Formula, Space group, System, Functional, Computed band gap in LDA [eV]
Hf2AlN MAX phase, P63/mmc, compare: mixture, LDA, 0.00
rhombohedral Ca3Ir2, "R-3, No. 148", compare: mixture, LDA, 0.00